Calculated properties

Task: estimate the hybrid DFT (HSE06) result for Cl1 Co2 F3 (space group C2/m).
Answer: calculated least direct gap 4.77 eV

Task: estimate the DFT (r2SCAN) result for Ca4PS2Cl (space group I4/mmm).
Answer: distance to the next valence band 0.00 eV

Task: estimate the DFT (r2SCAN) result for Cu2 Zn1 (space group I41/amd).
Answer: unscreened plasma energy of free electrons 8.91 eV, least unscreened plasma energy over polarisations 8.56 eV, lowest plasmon 10.95 eV, plasmonic quality −ε1/ε2 at 633 nm 5.5, sunlight absorbed by an opaque piece 17 % and daylight through a 10 nm film 54 %

Task: estimate the r2SCAN+SOC result for Cl11 La6 Rh1 (space group C2/m).
Answer: valence spin splitting 0.00 meV, valence spin splitting coefficient α 0.00 eV Å, conduction spin splitting 0.00 meV and conduction spin splitting coefficient α 0.00 eV Å

Task: estimate the DFT (r2SCAN) result for Ag2 Ba8 P1 (space group C2/m).
Answer: electrons per atom (filled shells, Ba 5p) 6.0, band centre from the Fermi level (filled shells, Ba 5p) -14.61 eV, electrons per atom (filled shells, Ag 4d) 9.9, band centre from the Fermi level (filled shells, Ag 4d) -4.91 eV, electrons per atom (filled shells, P 3p) 5.0 and band centre from the Fermi level (filled shells, P 3p) -1.99 eV

Task: estimate the DFT (r2SCAN) result for UNp2Pu3N6 (space group C2/m).
Answer: volume 15 Å³/atom

Q: What does r2SCAN+rVV10 shifted to the HSE06 gap give for Eu(NH3)2(BH4)2 (space group Pbcn)?
A: The refractive index at long wavelengths is 1.61, the electronic permittivity is 2.58, the refractive index at 589 nm is 1.64, the birefringence at long wavelengths is 0.038, the birefringence at 589 nm is 0.048 and the Abbe number is 27.

Task: estimate the DFT (r2SCAN) result for Er1 Pt1 Sb1 (space group F-43m).
Answer: bulk over shear modulus 2.02, longitudinal sound speed 4.03 km/s, transverse sound speed 2.20 km/s, mean sound speed 2.45 km/s, Debye temperature 256 K and minimum lattice thermal conductivity 0.58 W/(m K)

Task: estimate the r2SCAN+U result for Cr2 Fe1 O24 P6 Ti3 (space group P1).
Answer: energy of formation -2.6 eV/atom

Task: estimate the DFT (r2SCAN) result for B1 Pd2 (space group Pnnm).
Answer: field gradient Vzz (B) -0.35 ×10²¹ V/m², field gradient's asymmetry (B) 0.68, quadrupole coupling size (B) 0.341 MHz and highest NQR line (B) 0.183 MHz

Q: What does r2SCAN+U give for Ni1 O6 Rh1 Y2 (space group C2/m)?
A: The field gradient Vzz (Rh) is -17.3 ×10²¹ V/m² and the field gradient's asymmetry (Rh) is 0.40.

Task: estimate the DFT (r2SCAN) result for Nb1 Ti1 V1 (space group P4/nmm).
Answer: log moment slope with log volume 2.18 and hydrostatic bulk modulus 126 GPa

Q: What does DFT (r2SCAN) give for TlSrO2Cl (space group P21/m)?
A: The distance to the next valence band is 0.00 eV.

Task: estimate the DFT (r2SCAN) result for F4 Sr1 Zn1 (space group P21/c).
Answer: r2SCAN gap without the coupling 5.41 eV

As measured, BiCu3S3 (P212121) has a density of 6.19 g/cm³ (wittichenite, synthetic).
Task: estimate the DFT (r2SCAN) result for wittichenite BiCu3S3.
Answer: shear modulus 14.3 GPa, Young's modulus 38.6 GPa, Poisson ratio 0.35, density 6.12 g/cm³, hydrostatic bulk modulus 37.6 GPa and universal anisotropy index 2.5

Task: estimate the DFT (r2SCAN) result for Ge1 Sc4 Te3 (space group I4/mmm).
Answer: electrons per atom (filled shells, Te 5s) 1.7, band centre from the Fermi level (filled shells, Te 5s) -12.77 eV, electrons per atom (filled shells, Te 5p) 4.7 and band centre from the Fermi level (filled shells, Te 5p) -4.42 eV

Task: estimate the r2SCAN+SOC result for Co2 Hf1 Zn1 (space group Fm-3m).
Answer: magnetic anisotropy constant 2.41 MJ/m³ and magnetic anisotropy energy 0.41 meV per magnetic atom

Q: What does r2SCAN+rVV10 give for Bi1 Ga1 Sn2 (space group P4/mmm)?
A: The resistivity times mean free path along worst axis is 10.8 ×10⁻¹⁶ Ω m².

Q: What does r2SCAN+U give for ZnMnTeO6 (space group P-31c)?
A: The hole mass (in the ab plane) is 6.0 m_e and the hole mass (along c) is 2.3 m_e.

Task: estimate the DFT (r2SCAN) result for MgRh2Bi (space group P4/mmm).
Answer: nearest neighbours (Mg–Rh) 2.81 Å and nearest neighbours (Rh–Bi) 2.81 Å

Task: estimate the DFT (r2SCAN) result for NbPd12Cu6 (space group R-3).
Answer: quadrupole coupling size (Cu) 4.25 MHz and highest NQR line (Cu) 2.26 MHz

Q: What does DFT (r2SCAN) give for B1 Fe2 Nb1 (space group Cmcm)?
A: The elastic constant (C44) is 146 GPa, the elastic constant (C55) is 175 GPa and the elastic constant (C66) is 175 GPa.

Task: estimate the r2SCAN+rVV10 result for Cl12 Cu5 Sb1 (space group C2/m).
Answer: volume 22 Å³/atom

Q: What does DFT (r2SCAN) give for Al2 Ir1 Pd1 Ti2 (space group P-6m2)?
A: The states at Fermi level with spin-orbit coupling is 0.76 per eV per atom.

Q: What does DFT (r2SCAN) give for Li2 Rh1 (space group P6/mmm)?
A: The mean Bader basin volume (Li) is 3.5 Å³ and the mean Bader basin volume (Rh) is 32.8 Å³.

Task: estimate the DFT (r2SCAN) result for Ag1 Mg1 O7 P2 (space group C2).
Answer: mean Bader basin volume (Ag) 15.7 Å³, mean Bader basin volume (Mg) 4.7 Å³, mean Bader basin volume (P) 2.8 Å³ and mean Bader basin volume (O) 14.2 Å³

When WO3 (P21/c) is measured, the smallest direct gap is 3.5 eV (direct optical gap, photoelectrochemical). When WO3 (phase not stated) is measured, the band gap is 2.7 eV (indirect, approximate).
Task: estimate the hybrid DFT (HSE06) result for h-tungsten trioxide (space group P63/mcm).
Answer: calculated least direct gap 2.39 eV, calculated band gap with spin-orbit coupling 2.36 eV and calculated least direct gap with spin-orbit coupling 2.36 eV

Q: What does r2SCAN+rVV10 give for As1 Ba1 Mg1 P1 Sr1 (space group Cmc21)?
A: The gap slope with pressure is -58.6 meV/GPa, the calculated gap slope with log volume is 2.45 eV, the calculated least direct gap slope with log volume is 2.04 eV and the hydrostatic bulk modulus is 41.8 GPa.

Task: estimate the DFT (r2SCAN) result for As1 O4 Pt1 (space group I41md).
Answer: states at Fermi level with spin-orbit coupling 0.26 per eV per atom

Q: What does DFT (r2SCAN) give for Ac1 Al2 Hg2 (space group P4/nmm)?
A: The mean Bader charge (Ac) is 1.67 e, the mean Bader charge (Hg) is -1.86 e and the mean Bader charge (Al) is 1.03 e.

Task: estimate the DFT (r2SCAN) result for Ir1 Mo1 Ti3 (space group Cmcm).
Answer: volume 16 Å³/atom

Q: What does DFT (r2SCAN) give for Fr2SbF8 (space group C2/m)?
A: The energy above hull is 45 meV/atom, the density is 4.39 g/cm³ and the formation energy with spin-orbit coupling is -2.517 eV/atom.